{"compound": "Ba2InSbO6", "space_group": "P4/mmm, no. 123", "method": "HSE", "remark": "doubtful: the step to a band edge, which was taken from another method's bands, may not hold here", "calculated bandgap energy [eV]": 1.1}
{"compound": "Sc2InAlN4", "space_group": "P4/mmm, no. 123", "method": "vdW-DF-cx", "calculated lowest direct band-gap energy E_dir [eV]": 0.830}
{"compound": "CrB-type NiB", "system": "+0.75% uniaxial strain along [001]", "method": "GGA-PBEsol", "longest B bond length in the first coordination shell [Å]": 1.795, "mean strain normal to the load axis [%]": -0.255}
{"compound": "Ba2BiTaO6", "space_group": "C2/m", "system": "-0.5% biaxial strain in the (100) plane", "method": "PET-OMAD-S (machine-learned potential)", "average volume per atom [Å3/atom]": 15}
{"compound": "WReS4", "space_group": "P-6m2", "system": "at 2 GPa", "method": "rev-vdW-DF2", "DOS within ~0.2 eV of EF [states/eV per atom]": 0.580, "largest on-site spin moment [Bohr magnetons]": 0.001}
{"compound": "MgCuO2", "space_group": "Amm2", "method": "MACE-MPA-0 (machine-learned potential)", "B0 [GPa]": 164}
{"compound": "YAlN2", "space_group": "P-6m2, no. 187", "method": "RPBE", "average volume per atom [Å3/atom]": 14}
{"compound": "La2Au4AgGa", "space_group": "R-3m, no. 166", "method": "MACE-MPA-0 (machine-learned potential)", "E_form [eV per atom]": -0.6}
{"compound": "Mg3In2O5F2", "space_group": "I4/mmm", "method": "r²SCAN", "CBM effective mass [mₑ]": 0.42}
{"compound": "Rb2SnI6", "space_group": "Fm-3m", "method": "DFT-LDA", "remark": "doubtful: it includes the strain energy of another functional's geometry", "E_form [eV per atom]": -1.2}
{"compound": "GeSiCSn", "space_group": "Pmm2", "method": "r²SCAN", "unit-cell edge length a [Å]": 3.255, "unit-cell parameter b [Å]": 3.955, "unit-cell parameter c [Å]": 5.579, "ρ [g/cm3]": 5.350, "average nearest-neighbor distance [Å]": 2.118, "minimum first-shell coordination distance d_min of C [Å]": 1.907}
{"compound": "Pd3In2PCl", "space_group": "R3m, no. 160", "method": "SevenNet-l3i5 (machine-learned potential)", "average volume per atom [Å3/atom]": 19}